Computed values

TASK predicts that extra O atom at an interstitial site near the amorphous HfO2/amorphous Al2O3 interface (1.5 Å deep in the amorphous Al2O3 measured from interface #1, number of bonds: 2 to O for charge +2 e, 2 to Al and 1 to Hf for charge -2 e) (remark: one site in one model; one charge is only metastable; the same calculation in HSE06 missed its lab check) has a (+2/+1) charge transition level above the a-HfO2 VBM of -1.02 eV.